Computed values

With r²SCAN+rVV10, we obtain for Ag2MnGaSe4 [I-4] a mean on-site force constant Φii of Ag of 59 N/m, a mean on-site force constant Φii of Mn of 121 N/m, a mean on-site force constant Φii of Ga of 141 N/m and a mean on-site force constant Φii of Se of 119 N/m. With r²SCAN+rVV10, we obtain for ordered MgTe0.5Se0.5 [R3m, #160] a mean on-site force constant Φii of Mg of 88 N/m, a mean on-site force constant Φii of Te of 106 N/m and a mean on-site force constant Φii of Se of 98 N/m. Calculations on AgCd2GaSe2S2 [Cm] with r²SCAN+rVV10 yield a mean on-site force constant Φii of Ag of 45 N/m, a mean on-site force constant Φii of Cd of 103 N/m, a mean on-site force constant Φii of Ga of 139 N/m, a mean on-site force constant Φii of Se of 134 N/m and a mean on-site force constant Φii of S of 120 N/m. With r²SCAN+U, we obtain for NiSbAsO6 [P-31c] a mean on-site force constant Φii of Ni of 131 N/m, a mean on-site force constant Φii of Sb of 632 N/m, a mean on-site force constant Φii of As of 569 N/m and a mean on-site force constant Φii of O of 270 N/m. Calculations on La2Pt2O5 [P42/m, #84] with DFT-r2SCAN yield a mean on-site force constant Φii of La of 178 N/m, a mean on-site force constant Φii of Pt of 388 N/m and a mean on-site force constant Φii of O of 190 N/m. Calculations on BaY3(BO3)4 [R32, #155] with DFT-r2SCAN yield a mean on-site force constant Φii of Ba of 89 N/m, a mean on-site force constant Φii of Y of 170 N/m, a mean on-site force constant Φii of B of 563 N/m and a mean on-site force constant Φii of O of 283 N/m. With DFT-r2SCAN, we obtain for K3BaCu7S6 [C2/m, #12] a mean on-site force constant Φii of K of 37 N/m, a mean on-site force constant Φii of Ba of 61 N/m, a mean on-site force constant Φii of Cu of 87 N/m and a mean on-site force constant Φii of S of 114 N/m. With r²SCAN+U, we obtain for CuCoO3 [R-3, #148] a mean on-site force constant Φii of Cu of 281 N/m, a mean on-site force constant Φii of Co of 458 N/m and a mean on-site force constant Φii of O of 252 N/m. With DFT-r2SCAN, we obtain for BaCdPF [P4/nmm, #129] a mean on-site force constant Φii of Ba of 86 N/m, a mean on-site force constant Φii of Cd of 77 N/m, a mean on-site force constant Φii of P of 92 N/m and a mean on-site force constant Φii of F of 58 N/m. Calculations on SrRhTeO6 [P-31c, #163] with DFT-r2SCAN yield a mean on-site force constant Φii of Sr of 95 N/m, a mean on-site force constant Φii of Rh of 586 N/m, a mean on-site force constant Φii of Te of 657 N/m and a mean on-site force constant Φii of O of 226 N/m. With DFT-r2SCAN, we obtain for Al5As3Se3 [Pmm2, #25] a mean on-site force constant Φii of Al of 166 N/m, a mean on-site force constant Φii of As of 182 N/m and a mean on-site force constant Φii of Se of 129 N/m. Calculations on ZnInRhO4 [Imma, #74] with DFT-r2SCAN yield a mean on-site force constant Φii of Zn of 138 N/m, a mean on-site force constant Φii of In of 305 N/m, a mean on-site force constant Φii of Rh of 487 N/m and a mean on-site force constant Φii of O of 214 N/m. Calculations on KZn(CO3)F [P-6c2, #188] with DFT-r2SCAN yield a mean on-site force constant Φii of K of 49 N/m, a mean on-site force constant Φii of Zn of 168 N/m, a mean on-site force constant Φii of C of 909 N/m, a mean on-site force constant Φii of O of 411 N/m and a mean on-site force constant Φii of F of 65 N/m. With r²SCAN+rVV10, we obtain for Li2(N2H4)(BH4)2 [P212121, #19] a mean on-site force constant Φii of Li of 51 N/m, a mean on-site force constant Φii of B of 501 N/m, a mean on-site force constant Φii of N of 743 N/m and a mean on-site force constant Φii of H of 186 N/m. Calculations on Li3GdP2 [P-3m1] with DFT-r2SCAN yield a mean on-site force constant Φii of Li of 56 N/m, a mean on-site force constant Φii of Gd of 115 N/m and a mean on-site force constant Φii of P of 108 N/m. With r²SCAN+rVV10, we obtain for C2H6N4O [P21/c, #14] a mean on-site force constant Φii of C of 909 N/m, a mean on-site force constant Φii of H of 255 N/m, a mean on-site force constant Φii of O of 405 N/m and a mean on-site force constant Φii of N of 763 N/m. With r²SCAN+U, we obtain for ScTi2VO6 [P1, #1] a mean on-site force constant Φii of Sc of 261 N/m, a mean on-site force constant Φii of Ti of 291 N/m, a mean on-site force constant Φii of V of 219 N/m and a mean on-site force constant Φii of O of 191 N/m. Calculations on Gd4GeO8 [Pnma, #62] with DFT-r2SCAN yield a mean on-site force constant Φii of Gd of 234 N/m, a mean on-site force constant Φii of Ge of 566 N/m and a mean on-site force constant Φii of O of 191 N/m. With DFT-r2SCAN, we obtain for Tb2OSeF2 [P63/m, #176] a mean on-site force constant Φii of Tb of 201 N/m, a mean on-site force constant Φii of O of 183 N/m, a mean on-site force constant Φii of Se of 111 N/m and a mean on-site force constant Φii of F of 103 N/m. With r²SCAN+U, we obtain for chromium(III) sulphate [R-3, #148] a mean on-site force constant Φii of Cr of 362 N/m, a mean on-site force constant Φii of S of 1231 N/m and a mean on-site force constant Φii of O of 389 N/m. Calculations on FeAl(BO3)2 [R-3, #148] with r²SCAN+U yield a mean on-site force constant Φii of Fe of 240 N/m, a mean on-site force constant Φii of Al of 285 N/m, a mean on-site force constant Φii of B of 623 N/m and a mean on-site force constant Φii of O of 365 N/m. Calculations on Nd2TeS2 [P-3m1, #164] with r²SCAN+rVV10 yield a mean on-site force constant Φii of Nd of 121 N/m, a mean on-site force constant Φii of Te of 66 N/m and a mean on-site force constant Φii of S of 116 N/m. With DFT-r2SCAN, we obtain for lithium titanyl arsenate [Pnma, #62] a mean on-site force constant Φii of Li of 44 N/m, a mean on-site force constant Φii of Ti of 434 N/m, a mean on-site force constant Φii of As of 795 N/m and a mean on-site force constant Φii of O of 272 N/m. Calculations on NbNiGe [Pnma, #62] with DFT-r2SCAN yield a mean on-site force constant Φii of Nb of 180 N/m, a mean on-site force constant Φii of Ni of 148 N/m and a mean on-site force constant Φii of Ge of 222 N/m.